## BiCa4Te2Br (No. 139)
MACE-MPA-0 (machine-learned potential) results
bulk modulus B_0: 29 GPa

## ZnMgTi2Lu4N2 (No. 139)
MACE-MPA-0 (machine-learned potential) results
bulk modulus B_0: 102 GPa

## NiIr (No. 123)
PET-OMAD-S (machine-learned potential) results
bulk modulus B_0: 282 GPa

## Ga4P2AsSb (No. 156)
GGA-PBEsol results
bulk modulus B_0: 68 GPa

## Rh2RuCuHf8 (No. 139)
GGA-PBEsol results
bulk modulus B_0: 155 GPa

## ZnBa2AsSb (No. 11)
GGA-PBEsol results
bulk modulus B_0: 30 GPa

## Al2Co3 (No. 166)
GGA-PBEsol results
bulk modulus B_0: 154 GPa

## AlB2N2P (No. 119)
DFT-LDA results
bulk modulus B_0: 223 GPa